Simulation summary

According to RPBE//rev-vdW-DF2, the reaction Ru(C2H5)F4* → Ru(C2H4)F4* + H* on Al/Ru-terminated RuAl(110) (remark: this method puts whole depositions too far uphill) has a reaction energy with each species adsorbed separately of -0.22 eV. At the r2SCAN level, a complex of N replacing P and a P vacancy in zinc-blende GaP (F-43m, no. 216) (charge +3, Cs symmetry, local vibrational mode: the highest of 3, mainly a stretch of Ga-N) shows a harmonic wavenumber shift Δν for ¹⁵N-for-¹⁴N substitution at the defect's nitrogen atom of -17.3 cm^-1. According to r2SCAN, one impact of a neutral 25 eV Xe atom on rearranged form of amorphous SiO2 with F (incident along the normal, on a line that passes 0.56 Å from F 1.4 Å below the top and 0.92 Å from Si 2.3 Å below the top, slab at 0 K) (remark: not checked against measurements; the slab is thin for this impact; one trajectory, not a mean; a learned potential made the glass) has a lasting change in total energy on going from the undisturbed target and free incident particle to the relaxed target plus any departed particles at rest of 3.92 eV. According to LDA, Pca2₁ HfO<sub>2</sub> with 6.25% Li on cation sites, compensated by vacancies on 4.69% of O sites (cell and ions relaxed to zero stress, single Hf<sub>30</sub>Li<sub>2</sub>O<sub>61</sub> SQS cell) (remark: not checked against measurements; uncertain, as one strain is very soft) has a VRH bulk modulus of 208 GPa and a G<sub>VRH</sub> of 91 GPa. At the r²SCAN+rVV10//rev-vdW-DF2 level, the bond-breaking step that turns adsorbed SiI<sub>4</sub> into adsorbed SiI<sub>3</sub> plus iodine adatom on Co/Si-terminated CoSi<sub>2</sub>(110) (remark: the same calculation in rev-vdW-DF2 missed its lab check) shows an E<sub>a</sub> from the adsorbed reactant of 0.14 eV and a transition-state energy relative to the gas-phase reactant of -1.17 eV. At the r²SCAN+rVV10//rev-vdW-DF2 level, N<sub>2</sub>H<sub>4</sub>(ads) → 2 NH<sub>2</sub>(ads) on Mo(321) with 10.8 preadsorbed F atoms per nm² (cell cross-section 1.11 nm^2) (remark: the same calculation in rev-vdW-DF2 missed its lab check on clean surfaces' barriers) shows a reverse activation energy relative to the separately adsorbed products of 3.11 eV and a difference in gas-referenced transition-state energy between the covered and clean surfaces (covered − clean) of 1.25 eV. At the DD-PBE0 on r²SCAN geometries level, Ta_i in CDO (SiCOH), CH3/Si = 2/3 (charge state +1, E<sub>F</sub> at midgap, averaged over the lowest-energy site of each cell) (remark: not checked against measurements; the glass is a bond-switching model) shows a solution energy referenced to the isolated Ta atom of -3.86 eV. At the PBEsol level, Ta diffusion along the Σ13 (31-40)[0001] symmetric tilt grain boundary in hcp Ru (remark: the same calculation in r2SCAN missed its lab check) shows a segregation energy referenced to the solute's lowest-energy site in bulk Ru (negative values favor segregation) of -1.00 eV. At the HSE06 ΔSCF on r²SCAN geometries level, an In atom (neighbours O at 2.06, 2.07, 2.29 and 2.39 Å; H at 1.72 Å; nearest metal In at 3.17 Å; 1.72 Å from the defect) at an O vacancy holding two H (charge 0; as two H on metals; the missing O was bonded to 2 In and 1 Ga; nearest metals Ga at 1.9 Å, In at 2.0 Å, In at 2.1 Å, In at 3.4 Å and In at 3.8 Å) in a-In-Ga-O (cation ratio In:Ga = 2:1) (remark: not checked against measurements; a learned potential made the glass; the structure isn't a minimum in HSE06; includes a lasting rearrangement of the glass) shows an In 3d BE shift vs. mean In BE of the defect-free film of -0.22 eV. According to HSE06, Co on Si's site in Si2N2O (Cmc21) (charge -2, spin 3/2, about C1 symmetry, nucleus: N with 2 Si at 1.65 Å and 1 Co at 1.96 Å, 1.96 Å from the atom with the most spin, the higher in isotropic coupling's size of 2 such) has a p-orbital spin population in the atom's PAW sphere of 0.025 electrons. At the rev-vdW-DF2 level, the band of the O-H stretch of hydrogen-bonded OH bonded to two Al (the lower in wavenumber of 2 such; one mode per cell) at the reacting site before the step O-H* + O-HfCl3* → (O)2HfCl2* + HCl (earlier: HfCl4 binds at O-H and loses Cl as HCl) on hydroxylated α-Al<sub>2</sub>O<sub>3</sub>(0001) surface with 15.3 bridging OH groups per nm² (supercell cross-section 1.4 nm²) (remark: such values missed their lab check in r2SCAN+rVV10) shows a wave number (harmonic) of 3447 cm^-1. At the LDA level, polar orthorhombic (Pca21) Hf0.5Zr0.5O2 with Gd on 12.5% of the cation sites and F on 6.25% of the anion sites (stress-free, one quasi-random Hf14Zr14Gd4O60F4 cell, uniform polarization reversal with the polar and spacer layers swapping roles) (remark: not checked against measurements) shows a transition-state energy for polarization switching, relative to the initial polar state of 77.4 meV per formula unit, an energy of the switched state relative to the initial state, with the dopant sites unchanged of 59.7 meV per formula unit and a switched charge density along c divided by two (P<sub>s</sub>) of 50.5 μC/cm2. According to binary-encounter-Bethe (BEB) theory on Hartree-Fock orbitals with an ωB97M-V threshold, gaseous GeEtCl (name: chloro(ethyl)germanium) (remark: this method missed its lab check) has a maximum of the total ionization cross section σ<sub>ion</sub>(E) for electron collisions of 12.3 Å². According to PBEsol on r²SCAN geometries, dissolved Re in ScAl (Pm-3m) (rich limits set by the pure elements or spontaneous vacancies, ignoring other compounds) (remark: the same calculation in r2SCAN missed its lab check) has an equilibrium activation energy for diffusion by the Al vacancy mechanism, relative to its most stable site (Sc-rich limit) of 3.50 eV and an equilibrium activation energy for diffusion by the Al vacancy mechanism, relative to its most stable site (Al-rich limit) of 4.44 eV. At the r²SCAN+rVV10 level, the band of the umbrella of CH3 bonded to Zn (one mode per cell) at the reacting site after the step Zn(CH3)2(g) + H* → ZnCH3* + CH4(g) (at a surface P atom; with one H on each dimer) on H-terminated In<sub>0.5</sub>Ga<sub>0.5</sub>P(001)-(2×2) (supercell cross-section 1.3 nm²) (remark: not checked against measurements; the product may have lower forms) shows an infrared intensity per cell for polarization perpendicular to the surface of 0.1 km/mol. At the RPBE on r²SCAN geometries level, Ru<sub>i</sub> diffusion in tantalum nitride Ta<sub>4</sub>N<sub>5</sub> (I4/m, no. 87) (remark: not checked against measurements; a lower path may be missing) shows an E<sub>m</sub> (3D) of 3.57 eV and a solution energy at the highest saddle point, relative to bulk Ru of 7.39 eV. At the LAK ΔSCF on r²SCAN geometries level, an In atom (neighbours O at 2.08, 2.23, 2.24, 2.28 and 2.38 Å; H at 1.76 Å; nearest metal In at 3.06 Å; 1.76 Å from the defect) at interstitial H (charge -1; as H on metal; nearest metals In at 1.8 Å, In at 1.9 Å, In at 2.1 Å, Zn at 3.1 Å and In at 3.4 Å) in a-In-Zn-O (cation ratio In:Zn = 5:1) (remark: not checked against measurements; a learned potential made the glass; the structure isn't a minimum in HSE06; usually not the lowest form at this charge; without the cell's charged background, about 0.2 eV higher per unit of positive charge) shows an In 3d BE shift vs. mean In BE of the defect-free film of 0.20 eV. At the rev-vdW-DF2 level, an ordered monolayer of the sulfonic acid C8H18O3S (R-SO3H → RSO3* + ½ H2, R = octyl) on bare Ag(111) (remark: this kind of calculation missed its lab check) shows a coverage Γ of lowest E per molecule (tested at 3.47, 3.97 and 4.63) of 4.63 molecules/nm². At the HSE06 ΔSCF on r²SCAN+rVV10 geometries level, a surface Si atom (bonded to 3 Si, and to C of the adsorbate; 1.1 Å below the adsorbate-free surface's top heavy atom) beside intact adsorbed acetic acid on clean silicon (111) surface with its 2×2 adatom–rest-atom reconstruction (at a coverage of 0.65/nm²) (remark: the real surface's full reconstruction is left out; at best metastable, as a reacted form is lower; a bond of the surface opens) shows a binding energy E<sub>b</sub> of the silicon 2p3/2 level with respect to the vacuum level of the surface without adsorbates (calibrated to one measured line) of 104.35 eV and a Si 2p3/2 chemical shift referenced to the substrate's own Si 2p3/2 line of 0.25 eV. At the HISS level, Ge replacing Ti in anatase (TiO<sub>2</sub>) (total magnetic moment 1 μB for q = +1 and 0 μB for q = 0) (remark: the host itself traps this carrier about as well; this method missed its lab check) shows a charge-state transition level (+/0) referenced to the VBM of 1.19 eV and a donor ionization energy (+/0) of 3.28 eV. At the r2SCAN level, an O atom (bonded to 1 In and 2 Ga; 3.40 Å from the defect) at an O vacancy (charge 0; the missing O was bonded to 3 Ga; nearest metals Ga at 1.4 Å, Ga at 1.7 Å, Ga at 2.1 Å, Ga at 3.1 Å and Ga at 3.6 Å) in a-In-Ga-O (cation ratio In:Ga = 1:5) (remark: such values missed their lab check; a learned potential made the glass) shows a ¹⁷O C_Q of 5.23 MHz and an electric-field-gradient (EFG) asymmetry η of 0.41. At the rev-vdW-DF2 level, HfS2 (P-3m1) (1T polytype, in tension along [0001], other stresses relaxed) shows a σ<sub>true</sub> at 12.5% tensile strain of 1.60 GPa, a σ<sub>true</sub> at 13.8% tensile strain of 1.57 GPa and a σ<sub>true</sub> at 15% tensile strain of 1.53 GPa. According to r²SCAN+rVV10, P42/nmc tetragonal Hf<sub>0.5</sub>Zr<sub>0.5</sub>O<sub>2</sub> containing 6.25% aluminum and 6.25% phosphorus on the metal sites (cell and ions relaxed to zero stress, single Hf<sub>14</sub>Zr<sub>14</sub>Al<sub>2</sub>P<sub>2</sub>O<sub>64</sub> SQS cell) (remark: not checked against measurements; the tetragonal cell is distorted, and is tetragonal only on average) has an orientationally averaged ε<sub>∞</sub> of 4.67. At the r²SCAN ΔSCF on r²SCAN+rVV10 geometries level, a surface Hf atom (bonded to 4 O and 2 F, and to O of the adsorbate; 1.0 Å below the adsorbate-free surface's top heavy atom) beside intact adsorbed H2O on surface-fluorinated monoclinic HfO<sub>2</sub>(001) bearing 7.6 bridging fluorine atoms per square nanometer (at a coverage of 0.95/nm²) (remark: its lab check passed, but had no case like this; one of several forms of this termination; the surface is metastable, as it has a lower form; less sure for a transition metal in a compound) shows a Hf 4f7/2 chemical shift referenced to the substrate's own Hf 4f7/2 line of 0.20 eV, an initial-state component of the Hf 4f7/2 binding energy shift with respect to the substrate line of -0.16 eV and a core-hole screening contribution to the Hf 4f7/2 BE shift relative to the substrate signal of 0.36 eV. At the HSE06 ΔSCF on r²SCAN geometries level, an O atom (of a hydroxyl; neighbours Ga at 1.84 Å (which has 4 O), Ga at 1.88 Å (4 O); H at 0.996 Å; 1.0 Å from the defect) at interstitial H (charge -1; as a hydroxyl; nearest metals Ga at 2.4 Å, Ga at 2.5 Å, Zn at 2.8 Å, Ga at 2.8 Å and Zn at 3.3 Å) in a-Ga-Zn-O (cation ratio Ga:Zn = 1:2) (remark: a learned potential made the glass; it may ionize in a larger cell; metals trap two of the electrons, and in HSE06 such forms are almost never as stable as charge +1; includes a lasting rearrangement of the glass; without the cell's charged background, about 0.2 eV higher per unit of positive charge) shows an O 1s BE shift vs. mean O BE of the defect-free film of 1.92 eV. According to r2SCAN, Re at the coincidence interface of Ru(0001) with bcc Ta(110) (substituting on the most open Ru site, one solute atom per 0.76 nm², matched at 6:5 surface cells, rotated by 19.5°, Ta strained by 0.2% and -1.8%) (remark: not checked against measurements; an idealized interface, with no sites tried inside the Ta) has a segregation energy from substitutional solution in bulk ruthenium (negative when the solute is bound) of 0.26 eV. According to PBEsol, the band of the antisymmetric Si-N stretch of NH2 bonded to two Si (mixed with the bend of NH bonded to two Si; 2 modes per cell) at the reacting site after the step N-MoF5* + NH3 → N-MoF4(NH2)* + HF (earlier: MoF6 binds at N-H and loses F as HF; one surface proton had also moved) on β-Si<sub>3</sub>N<sub>4</sub>(0001) functionalized with NH<sub>2</sub> at 6.0/nm² and NH at 6.0/nm² (supercell cross-section 1.5 nm²) (remark: such values missed their lab check in r2SCAN+rVV10; the product may have lower forms; less sure, as it couples to atoms that were held) has an intensity-weighted average harmonic wavenumber of 735 cm^-1. According to HISS, a Si dangling bond (backed by three C) near the interface of Al2O3 on 4H-SiC(0001) (0.8 Å into the 4H-SiC from interface 1, the Si face, (0001), of 4H-SiC against Al2O3, total charge 0, reaction: Si• + NH3 → Si-NH2 + H) (remark: one path at one site in one model; an end point may not be fully relaxed; more than one step, with one saddle converged; the path dips below its start; not checked against measurements) has a forward reaction barrier of 1.00 eV. At the r²SCAN-D4/SMD//B3LYP-D4 level, the aqueous cleavage of the Si-H bond of SiH2(SiH3)-H (a cluster model of silicon) by water (helped by H3PO4) (3 further explicit waters, etchant at 1 mol/L, direct path with no adduct) (remark: this method missed its lab check; the change with temperature is unreliable) shows a log₁₀(k<sub>TST</sub>/s⁻¹) per bond (80 °C, [etchant] = 1 M) of -6.2 and a log₁₀(k<sub>TST</sub>/s⁻¹) per bond (160 °C, [etchant] = 1 M) of -4.4. According to r²SCAN+rVV10, the ligand transfer F* + Al(CH3)3 → CH3* + AlF(CH3)2, which hands CH3 to a top Hf atom (originally bonded to 6 F; already with 2 CH3 in place of as many F) on HfF<sub>4</sub>(100) facet (1.52 nm^2 surface supercell) (remark: the ligand ends on another atom; the product has a lower form) has a change in zero-point energy from the separated reactants to the separated products of 0.03 eV. According to DD-PBE0 on HSE06 geometries, a complex of Hf replacing Al and S replacing N in 2H-AlN (charge 0, spin 1, about C3v symmetry, nucleus: N with 4 Al at 1.93 to 1.96 Å and 1 Hf at 2.45 Å, 2.45 Å from the atom with the most spin) has an isotropic part of the nitrogen-14 hyperfine tensor of -1.35 MHz, a ¹⁴N dipolar HFCC A<sub>dip</sub> (A∥ = A<sub>iso</sub> + 2A_dip) of -0.56 MHz, a ¹⁴N nuclear quadrupole coupling constant of 0.50 MHz and a Voronoi spin population of the atom of 0.057 electrons. According to r²SCAN+rVV10, the band of the symmetric Si-F stretch of F bonded to Si (one mode per cell) at the reacting site before the step F* + SiF3* → SiF4 (earlier: SiF4 dissociates at its bond to F) on adsorbate-free Ir(111) (supercell cross-section 1.0 nm²) (remark: such values missed their lab check in r2SCAN+rVV10) has a wave number (harmonic) of 807 cm^-1.